Simulation summary

## Y₂Cr₂Ge₂C (C2/m, #12)
DFT-r2SCAN results
number of electrons in occupied 4d states per Y atom: 2.0
number of electrons in occupied 3d states per Cr atom: 5.0
Cr 3d-band center vs. EF (occupied states): -2.36 eV
number of electrons in occupied 4s states per Ge atom: 1.3
Ge 4s-band center vs. EF (occupied states): -9.16 eV
number of electrons in occupied 4p states per Ge atom: 3.1

## Zr₂NiIr (Pmn2₁, #31)
DFT-r2SCAN results
number of electrons in occupied 4d states per Zr atom: 3.0
Zr 4d-band center vs. EF (occupied states): -2.55 eV
number of electrons in occupied 3d states per Ni atom: 8.8
Ni 3d-band center vs. EF (occupied states): -2.02 eV
number of electrons in occupied 5d states per Ir atom: 8.0
Ir 5d-band center vs. EF (occupied states): -3.29 eV

## C₁₃H₁₅NO₂ (P1̄, #2)
r2SCAN+rVV10 results
number of electrons in occupied 2p states per N atom: 3.2
occupied N 2p band center relative to the valence band maximum: -4.50 eV

## CoAg₃Zn₄ (P4/mmm, #123)
DFT-r2SCAN results
number of electrons in occupied 3d states per Co atom: 8.0
Co 3d-band center vs. EF (occupied states): -2.15 eV
number of electrons in occupied 4d states per Ag atom: 9.9
Ag 4d-band center vs. EF (occupied states): -5.40 eV
number of electrons in occupied 3d states per Zn atom: 10
Zn 3d-band center vs. EF (occupied states): -7.69 eV

## VMoRu2 (P4/mmm)
DFT-r2SCAN results
number of electrons in occupied 3d states per V atom: 3.8
V 3d-band center vs. EF (occupied states): -3.13 eV
number of electrons in occupied 4d states per Mo atom: 5.1
Mo 4d-band center vs. EF (occupied states): -2.70 eV
number of electrons in occupied 4d states per Ru atom: 7.2
Ru 4d-band center vs. EF (occupied states): -3.25 eV

## Sr₃Co₂TaO₉ (C2, #5)
r2SCAN+U results
number of electrons in occupied 3d states per Co atom: 6.8
occupied Co 3d band center relative to the valence band maximum: -4.86 eV
number of electrons in occupied 5d states per Ta atom: 2.4
occupied Ta 5d band center relative to the valence band maximum: -4.12 eV
number of electrons in occupied 2p states per O atom: 5.1
occupied O 2p band center relative to the valence band maximum: -2.56 eV

## ScGeTaO₆ (P4₂nm, #102)
DFT-r2SCAN results
number of electrons in occupied 3d states per Sc atom: 1.1
occupied Sc 3d band center relative to the valence band maximum: -3.15 eV
number of electrons in occupied 4s states per Ge atom: 0.6
occupied Ge 4s band center relative to the valence band maximum: -7.95 eV
number of electrons in occupied 4p states per Ge atom: 0.9
occupied Ge 4p band center relative to the valence band maximum: -5.09 eV

## Ce4RuPt3 (Pmm2)
DFT-r2SCAN results
number of electrons in occupied 5d states per Pt atom: 8.9
Pt 5d-band center vs. EF (occupied states): -3.49 eV

## Pd₃InSb₂ (P2₁/m, #11)
DFT-r2SCAN results
number of electrons in occupied 4d states per Pd atom: 9.3
Pd 4d-band center vs. EF (occupied states): -3.42 eV
number of electrons in occupied 5s states per In atom: 1.3
In 5s-band center vs. EF (occupied states): -5.70 eV
number of electrons in occupied 5p states per In atom: 1.9
In 5p-band center vs. EF (occupied states): -3.58 eV

## Zr₃Mn₈In (P3m1, #156)
DFT-r2SCAN results
number of electrons in occupied 5p states per In atom: 2.9
In 5p-band center vs. EF (occupied states): -2.98 eV

## La₂PdSi₃ (Imm2, #44)
DFT-r2SCAN results
number of electrons in occupied 5d states per La atom: 2.2
La 5d-band center vs. EF (occupied states): -2.44 eV
number of electrons in occupied 4f states per La atom: 0.2
La 4f-band center vs. EF (occupied states): -1.79 eV
number of electrons in occupied 4d states per Pd atom: 9.2
Pd 4d-band center vs. EF (occupied states): -3.59 eV

## Mg₃IrPd₂In₃ (P6̄2m, #189)
DFT-r2SCAN results
number of electrons in occupied 5d states per Ir atom: 8.3
Ir 5d-band center vs. EF (occupied states): -2.57 eV
number of electrons in occupied 4d states per Pd atom: 9.5
Pd 4d-band center vs. EF (occupied states): -3.02 eV
number of electrons in occupied 5s states per In atom: 1.3
In 5s-band center vs. EF (occupied states): -5.97 eV

## YNiSn (P6̄2m, #189)
DFT-r2SCAN results
number of electrons in occupied 4d states per Y atom: 2.2
Y 4d-band center vs. EF (occupied states): -2.30 eV
number of electrons in occupied 3d states per Ni atom: 8.9
Ni 3d-band center vs. EF (occupied states): -1.81 eV
number of electrons in occupied 5s states per Sn atom: 1.3
Sn 5s-band center vs. EF (occupied states): -7.89 eV

## SiPBr (Pmn21)
r2SCAN+rVV10 results
number of electrons in occupied 3p states per Si atom: 2.3
number of electrons in occupied 3p states per P atom: 3.7
occupied P 3p band center relative to the valence band maximum: -2.45 eV
number of electrons in occupied 4p states per Br atom: 5.3
occupied Br 4p band center relative to the valence band maximum: -2.26 eV

## Ce₂SbS₅Br (P2₁/c, #14)
DFT-r2SCAN results
number of electrons in occupied 3p states per S atom: 4.5
occupied S 3p band center relative to the valence band maximum: -3.34 eV
number of electrons in occupied 4p states per Br atom: 5.4
occupied Br 4p band center relative to the valence band maximum: -3.31 eV

## YMnSiN (P4/nmm)
DFT-r2SCAN results
number of electrons in occupied 4d states per Y atom: 1.7
Y 4d-band center vs. EF (occupied states): -3.63 eV
number of electrons in occupied 3d states per Mn atom: 5.9
Mn 3d-band center vs. EF (occupied states): -2.10 eV
number of electrons in occupied 3p states per Si atom: 2.6
Si 3p-band center vs. EF (occupied states): -3.78 eV

## Sc4TiIn3 (I4/mmm)
DFT-r2SCAN results
number of electrons in occupied 3d states per Sc atom: 1.9
Sc 3d-band center vs. EF (occupied states): -1.46 eV
number of electrons in occupied 3d states per Ti atom: 2.9
Ti 3d-band center vs. EF (occupied states): -1.15 eV
number of electrons in occupied 5s states per In atom: 1.2
In 5s-band center vs. EF (occupied states): -5.99 eV

## ZrNb₂Si (Cmcm, #63)
DFT-r2SCAN results
number of electrons in occupied 4d states per Zr atom: 3.0
Zr 4d-band center vs. EF (occupied states): -1.47 eV
number of electrons in occupied 4d states per Nb atom: 4.3
Nb 4d-band center vs. EF (occupied states): -1.71 eV
number of electrons in occupied 3p states per Si atom: 2.9
Si 3p-band center vs. EF (occupied states): -2.97 eV

## TlAuPaTe4 (P21/m)
r2SCAN+rVV10 results
number of electrons in occupied 5f states per Pa atom: 1.8
Pa 5f-band center vs. EF (occupied states): -1.50 eV
number of electrons in occupied 5s states per Te atom: 1.7
Te 5s-band center vs. EF (occupied states): -11.46 eV
number of electrons in occupied 5p states per Te atom: 4.2
Te 5p-band center vs. EF (occupied states): -2.98 eV

## La2Pd3Au (Fmmm)
DFT-r2SCAN results
number of electrons in occupied 5d states per Au atom: 9.6
Au 5d-band center vs. EF (occupied states): -4.89 eV

## Na₂Zn₃(SeO₃)₄·2H₂O (C2/c, #15)
r2SCAN+rVV10 results
number of electrons in occupied 2p states per O atom: 5.0
occupied O 2p band center relative to the valence band maximum: -2.87 eV

## Zr₂Fe₃Co (P6₃/mmc, #194)
DFT-r2SCAN results
number of electrons in occupied 4d states per Zr atom: 3.2
Zr 4d-band center vs. EF (occupied states): -2.33 eV
number of electrons in occupied 3d states per Fe atom: 6.7
Fe 3d-band center vs. EF (occupied states): -2.76 eV
number of electrons in occupied 3d states per Co atom: 7.7
Co 3d-band center vs. EF (occupied states): -2.73 eV

## NpAgSb₂ (P4/nmm, #129)
DFT-r2SCAN results
number of electrons in occupied 6d states per Np atom: 2.4
number of electrons in occupied 5f states per Np atom: 4.2
Np 5f-band center vs. EF (occupied states): -0.87 eV
number of electrons in occupied 4d states per Ag atom: 9.8
Ag 4d-band center vs. EF (occupied states): -4.92 eV
number of electrons in occupied 5s states per Sb atom: 1.6

## Li2CuCl4 (C2/m)
r2SCAN+U results
number of electrons in occupied 3d states per Cu atom: 9.3
occupied Cu 3d band center relative to the valence band maximum: -3.25 eV
number of electrons in occupied 3p states per Cl atom: 5.6
occupied Cl 3p band center relative to the valence band maximum: -1.94 eV